Calculated properties

According to HSE06, the (10-11) surface of geikielite (magnesium titanium trioxide) (12.5-Å-thick slab) has a calculated VBM–CBM gap of 5.15 eV. Experimentally, bulk MgTiO3 (R-3) has a band gap of 3.7 eV (298 K).